Computed values

At the r2SCAN level, the (001) surface of LaInO (space group P4/nmm) (ending in In over In) shows a work function of 4.0 eV.
At the r2SCAN level, the cubic La6In2CO(1 0 0) surface (space group No. 225) (outermost layer La2In2, subsurface La4CO) shows a work function of 2.8 eV.
According to r2SCAN, the hexagonal Ti3Rh2In3(11-20) surface (space group No. 189) (outermost layer 2 Rh, subsurface Ti) has a work function of 4.5 eV.
At the r2SCAN level, the orthorhombic SrCoGa4(1 0 1) surface (space group No. 51) (outermost layer half a layer of Ga, subsurface Sr) shows a work function of 3.4 eV.
According to r2SCAN, the rhombohedral Sc4N3(01-12) surface (space group No. 166) (outermost layer half a layer of Sc, subsurface half a layer of N, half a layer of Sc and N) has a work function of 2.9 eV.
At the r2SCAN level, the tetragonal CaLaMg(1 0 1) surface (space group No. 129) (outermost layer CaLa, subsurface CaLa) shows a work function of 2.8 eV.
At the r2SCAN level, the (10-10) facet of moissanite-6H (silicon carbide) (outermost layer half a layer of SiC, subsurface SiC) shows a work function of 4.7 eV. Experimentally, SiC (6H, P63mc) has a work function of 4.8 eV.
At the r2SCAN level, the orthorhombic ScVPt2Sn2(0 0 1) surface (space group No. 31) (outermost layer Pt, subsurface ScVSn2) shows a work function of 4.1 eV.
According to r2SCAN, the orthorhombic YMnSe3(1 0 1) surface (space group No. 62) (outermost layer Se, subsurface Y) has a work function of 5.6 eV.
At the r2SCAN level, the hexagonal RuNb3S6(10-11) surface (space group No. 182) (outermost layer S, subsurface Nb, S, S, Nb, S and Ru) shows a work function of 4.6 eV.
At the r2SCAN level, the C15 SrPt2(1 1 1) surface (outermost layer Pt, subsurface Sr) shows a work function of 3.4 eV.
At the r2SCAN level, the (0001) surface of SrPd2Cu3 (space group P6/mmm) (ending in SrPd2 over 3 Cu) shows a work function of 3.3 eV.
According to r2SCAN, the (001) surface of Ni2Pt (space group C2/m) (ending in half a plane of Ni over Ni and Pt) has a work function of 4.6 eV.
At the r2SCAN level, the rhombohedral Sc4Pt3Zn(10-11) surface (space group No. 166) (outermost layer Sc, subsurface Pt, Sc, Pt, Sc and Pt) shows a work function of 3.3 eV.
According to r2SCAN, the monoclinic Y2Fe2Si2C(1 0 0) surface (space group No. 12) (outermost layer Y, subsurface C) has a work function of 2.8 eV.
At the r2SCAN level, the (010) surface of VMoAs2 (space group Pmc21) (ending in As over Mo) shows a work function of 4.9 eV.